PBE+D3(BJ) gives W₂Se₃Te (Imm2) (-3.6% (010) biaxial strain, out-of-plane dimension fixed) a mean distance to the nearest neighbour of 2.546 Å, a shortest distance from Se to its first shell of neighbours of 2.515 Å and a longest distance from Se to its first shell of neighbours of 2.527 Å. DFT-LDA gives a two-dimensional structure of As₂Se₃ (uniaxial strain of +2.4% parallel to the shortest primitive vector, no Poisson relaxation) an energy relative to the unstrained cell of 3.630 meV/atom and a uniaxial stress, positive in tension of 1.589 N/m. DFT (PBE) gives ZrN (Fm-3m) (on the lattice of TiN) an elastic constant C44 of 128.7 GPa. GFN1-xTB (tight binding) gives Ge₉Si (R3m) (uniaxial strain ∥ [11-20]: -2%) an energy relative to the unstrained cell of 2.967 meV/atom and a uniaxial stress, positive in tension of -1.991 GPa. DFT (r2SCAN) gives Cu₅NiSn₂ (Pmm2) a density of states within about 0.2 eV of the Fermi level of 0.334 states/eV per atom. PET-OMat-S (machine-learned potential) gives InAl2Bi3 (P3m1) (remark: doubtful: it includes the strain energy of another functional's geometry) an energy of formation of 0.21 eV per atom. DFT (PBE) gives AlGaZnO4 (R3m) (+1.5% uniaxial strain along [11-20]) a lattice constant a of 3.146 Å, a lattice constant c of 26.00 Å, a density of 4.995 g/cm³, a mean distance to the nearest neighbour of 1.942 Å, a shortest distance from Al to its first shell of neighbours of 2.003 Å and a longest distance from Al to its first shell of neighbours of 2.073 Å. HSEsol predicts that Pb2CoHgO4 (P4/mmm) has a largest spin moment on one atom of 0.217 μB. MACE-MPA-0 (machine-learned potential) predicts that MgCdZn₂O₄ (P3m1) (biaxial ε∥ = -0.75%, (0001) plane) has a volume of 13.3 Å³ per atom. DFT (PBEsol) predicts that BaAl₂B₂O₇ (R32) has a volume of 14.8 Å³ per atom. DFT (PBEsol) gives Li₄AsH (I4₁/a) a lattice constant a of 5.335 Å, a lattice constant c of 12.49 Å, a density of 1.938 g/cm³, a mean distance to the nearest neighbour of 1.974 Å, a shortest distance from H to its first shell of neighbours of 1.864 Å and a longest distance from H to its first shell of neighbours of 1.864 Å. DFT (r2SCAN) predicts that PtTe (R-3m) (+1.5% biaxial strain in the (0001) plane, other dimensions held) has a density of states within about 0.2 eV of the Fermi level of 0.465 states/eV per atom and a mean Fermi velocity of 7.849 10⁵ m/s. AM05 predicts that Ni₄Al₂BiSb (Pm) has a volume of 14.7 Å³ per atom. DFT (PBE) gives TiSiC₂ (Cm) a lattice constant a of 36.86 Å, a lattice constant b of 3.209 Å, a lattice constant c of 5.607 Å, a density of 3.507 g/cm³, a mean distance to the nearest neighbour of 1.931 Å and a β of the conventional cell of 92.61 °. DFT (r2SCAN) predicts that AlB2Sb3 (P3m1) has a density of states within about 0.4 eV of the Fermi level of 0.322 states/eV per atom. DFT (r2SCAN) gives InTaC₂ (P6₃mc) a calculated smallest direct gap of 1.929 eV. DFT (PBEsol) gives n = 3 Ruddlesden–Popper Sr₄Ti₃O₁₀ (remark: doubtful: it includes the strain energy of another functional's geometry) an energy of formation of -3.23 eV per atom. revPBE gives As₂FeGaO₆ (R3) a net moment of 0.50 μB per atom. DFT (r2SCAN) predicts that Sr2FeSbO6 (C2/m) has a largest spin moment on one atom of 4.110 μB. DFT (PBE) predicts that LaMnZn₂ (P4/mmm) has a density of states within about 0.2 eV of the Fermi level of 0.768 states/eV per atom, a spin polarisation near the Fermi level of -9.15 % and a largest spin moment on one atom of 3.349 μB. PET-MAD-S 1.6 (machine-learned potential) gives W₃MoO₁₂ (Amm2) (uniaxial strain ∥ [100]: -3%) a volume of 13.9 Å³ per atom. DFT (PBEsol) predicts that Zr₅SiN₈ (R-3m) has a mean electron mass of 0.33 electron masses. DFT (PBEsol) predicts that Hf2ZrSe4Te2 (C2/m) (+3.6% biaxial strain in the (100) plane, other dimensions held) has a density of states within about 0.2 eV of the Fermi level of 0.120 states/eV per atom. EAM (force field) gives Fe₃Co₄PtPd₄ (Pmm2) (remark: without LO-TO splitting) a top optical phonon of 261 cm⁻¹.